formula, case, theory, net number of unpaired spins (0.05 Å apart), net number of unpaired spins (0.07 Å apart), net number of unpaired spins (0.1 Å apart), net number of unpaired spins (0.125 Å apart), net number of unpaired spins (0.15 Å apart), net number of unpaired spins (0.2 Å apart)
an isolated pair of neutral Be and B atoms, "lowest electronic state found, spin-unrestricted", scalar-relativistic r²SCAN, 1, 1, 1, 1, 1, 1